Calculated properties

## hexagonal close-packed rhenium, +1.5% biaxial strain parallel to (0001)
PBEsol results
density of states within about 0.2 eV of the Fermi level: 0.863 states/eV per atom
energy relative to the unstrained cell: 14.86 meV/atom
mean in-plane stress, positive in tension: 10.30 GPa

## B1 lanthanum phosphide
PBE results
density: 5.098 g/cm³
mean distance to the nearest neighbour: 3.025 Å
lattice constant a: 6.049 Å
mean distance from the La site to its 6 nearest neighbours: 3.025 Å
observed: density = 5.22 g/cm³, a = 6.025 Å (NaCl type)

## tetragonal Ga3Co2Ir (P4/mmm), at p = 9 GPa
PBEsol results
volume: 11.8 Å³ per atom

## HfZrGe2O8 (I-4m2)
PBE results
calculated smallest direct gap: 4.003 eV

## orthorhombic AlFeSm (Amm2)
PBE results
lattice constant a: 8.705 Å
lattice constant b: 5.463 Å
lattice constant c: 9.519 Å

## hexagonal GaInSe2 (P-6m2), in the unit cell of InGaS2
HSE06 results
calculated band gap: 1.37 eV

## cubic SnTiPb2O6 (Fm-3m), uniaxially strained by +2% along [110], zero transverse strain
PBEsol results
calculated smallest direct gap: 2.467 eV

## TaSiGe2 (P-4m2)
PBE results
calculated band gap: 0.00 eV